Simulation summary

When amorphous As₁₅Te₁₈.₇Se₆₆.₃ (at.%) is calculated with HSE06 hybrid DFT (remark: a learned potential made the glass), the calculated E_gap (excl. tail states) is 1.83 eV.